Computed values

When SiHCl$_{3}$(a) → SiHCl$_{2}$(a) + Cl(a) on Si-terminated t-MoSi$_{2}$(112) predosed to a coverage of 19.4 Mo atoms/nm² (A = 1.24 nm²) is calculated with RPBE//rev-vdW-DF2 (remark: an adsorbed state may be short-lived; it may split as it lands; no saddle was found on the path; further bonds break past the saddle), the energy of the proposed path's top above the adsorbed reactant is 0.50 eV.
When the reaction MoO2(acac)2* → MoO2(acac)* + acac* on Mo(110) precovered with 3.4 C2H5 per nm² (1.75 nm² cell, acac: acetylacetonate) is calculated with RPBE//rev-vdW-DF2 (remark: the barrier may be far too high, as the path may not begin at the reactant's lowest pose; the barrier may be far too high, as the top wasn't joined to the reactant; no saddle, as the path falls straight to the products), the energy of the proposed path's top above the adsorbed reactant is 0.53 eV and the energy of the proposed path's top relative to the gas-phase reactant is -0.37 eV.
When the ligand-loss step in which adsorbed Al(CH$_{3}$CH(CH$_{2}$)CH$_{3}$)(Cp) sheds its Cp ring, which stays adsorbed, leaving Al(CH$_{3}$CH(CH$_{2}$)CH$_{3}$)*, on the NiAl(100) surface terminated by Al is calculated with optB88-vdW//rev-vdW-DF2 (remark: the same calculation in rev-vdW-DF2 missed its lab check; an adsorbate's ring lies on the surface, and has nearly left its metal; no saddle, as the path falls straight to the products), the energy of the proposed path's top above the adsorbed reactant is 0.34 eV.
We ran r2SCAN+rVV10//rev-vdW-DF2 on SiH$_{2}$I$_{2}$(a) → SiH$_{2}$I(a) + I(a) on Si-terminated t-WSi$_{2}$(112) predosed to a coverage of 8.0 Cl atoms/nm² (A = 1.24 nm²) (remark: the same calculation in rev-vdW-DF2 missed its lab check on clean surfaces' barriers; the surface itself rearranges; the layer rearranges into a lower form than its reference; the layer has a lower arrangement that the search missed; counts from the reactant's rearranged layer; the top may be too high, as its layer is in a higher form than the reactant's; may include a further rebuilding of the surface; no saddle, and the path may rise further) and found that its energy of the proposed path's top above the adsorbed reactant is 2.80 eV.
When the dissociation of adsorbed SiH$_{2}$Cl$_{2}$ into adsorbed SiHCl$_{2}$ and H on the F-covered, Si-terminated NbSi$_{2}$(10$\bar{1}$2) surface (16.3 F nm⁻²) (A = 1.53 nm²) is calculated with optB88-vdW//rev-vdW-DF2 (remark: the same calculation in rev-vdW-DF2 missed its lab check on clean surfaces' barriers; the surface itself rearranges; the layer rearranges into a lower form than its reference; it may split as it lands; the layer has a lower arrangement that the search missed; counts from the reactant's rearranged layer; may include a further rebuilding of the surface; no saddle, and the path may rise further), the energy of the proposed path's top above the adsorbed reactant is 1.33 eV.
We ran r2SCAN+rVV10//rev-vdW-DF2 on the reaction Al(Me-amd)(C2H5)* → Al(Me-amd)* + C2H5* on Al-terminated Ni2Al3(10-11) (Me-amd: N,N'-dimethylacetamidinate) (remark: the same calculation in rev-vdW-DF2 missed its lab check; the barrier may be far too high, as the top wasn't joined to the reactant; no saddle, as the path falls straight to the products) and found that its energy of the proposed path's top above the adsorbed reactant is 1.45 eV.
We ran rev-vdW-DF2 on the reaction Al(CH3CH(CH2)CH3)2(Me-amd)* → Al(CH3CH(CH2)CH3)2* + Me-amd* on Al/Cu-terminated η2-CuAl(001) (axes b < c < a) (Me-amd: N,N'-dimethylacetamidinate) (remark: this method missed its lab check; no saddle, as the path falls straight to the products; the top lies below the separated reactants or products) and found that its energy of the proposed path's top above the adsorbed reactant is -0.02 eV and its energy of the proposed path's top relative to the gas-phase reactant is -2.03 eV.
We ran r2SCAN+rVV10//rev-vdW-DF2 on the reaction cyclo[CH(SiH3)CHCHCHCH]* → cyclo[CH(SiH2)CHCHCHCH]* + H* on Si-terminated Mo5Si3(110) (remark: the same calculation in rev-vdW-DF2 missed its lab check; it probably has a faster way to split; no saddle was found on the path) and found that its energy of the proposed path's top above the adsorbed reactant is 0.20 eV and its energy of the proposed path's top relative to the gas-phase reactant is -1.75 eV.